DFT results

When the gas-phase ion-pair formation e⁻ + TiOI → TiO⁺ + I⁻ + e⁻ is calculated with CCSD(T)//ωB97X-D3(BJ) (remark: not checked against measurements; some of this molecule's thresholds have a large triples correction), the thermochemical threshold energy at 0 K is 7.18 eV. We ran B2GP-PLYP-D3(BJ)//ωB97X-D3(BJ) on the CBr3 + Cl⁺ + 2e⁻ channel in the electron ionization of gas-phase CClBr3 (remark: this method's mean absolute error is over its lab check's limit) and found that its thermochemical threshold energy at 0 K is 15.73 eV. When the gas-phase dissociative ionization e⁻ + WO2I2 → WOI2⁺ + O + 2 e⁻ is calculated with r2SCAN-D4//ωB97X-D3(BJ) (remark: not checked against measurements), the thermochemical threshold energy at 0 K is 15.29 eV. When the O-loss channel forming SiH3O⁻ in DEA to gaseous SiH3OO (parent molecule: silylperoxyl radical) is calculated with CCSD(T)//ωB97X-D3(BJ) (remark: not checked against measurements), the thermochemical threshold energy at 0 K is -0.68 eV. When the reaction RuFCl(g) + e⁻ → RuCl⁺(g) + F(g) + 2e⁻ is calculated with ωB97M-V//ωB97X-D3(BJ) (remark: not checked against measurements), the thermochemical threshold energy at 0 K is 13.02 eV. When the gas-phase dissociative ionization e⁻ + AsO → As + O⁺ + 2 e⁻ is calculated with CCSD(T)//ωB97X-D3(BJ) (remark: not checked against measurements), the thermochemical threshold energy at 0 K is 18.33 eV. We ran PBE0-D3(BJ)//ωB97X-D3(BJ) on the ionizing electron–GeH(NH2)3 collision in the gas phase that yields the GeH(NH2)2 cation, a neutral NH2 fragment and 2 free electrons (remark: not checked against measurements) and found that its thermochemical threshold energy at 0 K is 9.87 eV. We ran CCSD(T)//ωB97X-D3(BJ) on the gas-phase dissociative electron attachment e⁻ + Co(acac) → Co + acac⁻ (acac: acetylacetonato) (remark: not checked against measurements) and found that its thermochemical threshold energy at 0 K is 1.34 eV.